Calculated properties

[HSE06] sapphire (Al2O3), Si–Ca complex (Si_Al–Ca_Al), charge +2, spin 1, about C1 symmetry, nucleus: O with 4 Al at 1.88 to 2.15 Å and 1 O at 2.13 Å, 7.14 Å from the atom with the most spin: spin-up minus spin-down p occupation in the atom's PAW sphere = 0.419 electrons
[HSE06] baddeleyite (O2Zr), Nb–C complex (Nb_Zr–C_O), charge -2, spin 1/2, on the O site with 4 Zr at a mean 2.21 Å, about C1 symmetry, nucleus: O with 2 Zr at 2.05 to 2.12 Å and 1 Nb at 2.10 Å, 2.1 Å from the atom with the most spin: spin-up minus spin-down p occupation in the atom's PAW sphere = 0.002 electrons